Simulation summary

Q: What does AM05 give for Ca₄Sr₂TeSe₅ (C2) (remark: doubtful: it includes the strain energy of another functional's geometry)?
A: The mixing energy relative to SrCa₂Te₃ and SrCa₂Se₃ in the Immm structure is 12.07 meV/atom.

Q: What does hybrid DFT (HSE06) give for Ca₄Sr₂Te₃Se₃ (C2/m) (remark: doubtful: it includes the strain energy of another functional's geometry)?
A: The mixing energy relative to SrCa₂Te₃ and SrCa₂Se₃ in the Immm structure is 24.15 meV/atom.